Ta3Nb3As3Sb2P (C2), under biaxial strain of -0.75% in the (001) plane / HSE / mean atomic volume 17.9 Å³/atom
InCoCu2Sn8 (I4/mmm) / MACE-MPA-0 (machine-learned potential) / mean atomic volume 24.3 Å³/atom
KAuCl2 (P63/mmc) / MS0 (remark: doubtful) / directionally averaged hole effective mass (harmonic mean) 2.523 m_0
La2ZnSn (Pmm2) / r²SCAN / unit-cell parameter c 5.273 Å
Ni5Al3 (Cmmm), under biaxial strain of +1% in the (100) plane / HSE / mean atomic volume 11.4 Å³/atom
Rb2LiIrBr6 (P-3m1), under biaxial strain of +1.2% in the (11-20) plane / rev-vdW-DF2 / mean atomic volume 30.3 Å³/atom
MgGa (P-6m2) / GGA-PBEsol / density of states within about 0.2 eV of the Fermi energy 0.370 states/eV per atom / mean magnitude of the group velocity on the Fermi surface 12.26 10⁵ m/s / direction-averaged Drude plasma frequency 9.569 eV / bare in-plane plasma frequency ω_p,ab 9.882 eV / ω_p ∥ c 8.910 eV / direction-averaged resistivity scaling figure of merit (ρ_0λ) 7.446 10⁻¹⁶ Ω m²
CaInSn4 (C2/m) / HSE / mean atomic volume 28.0 Å³/atom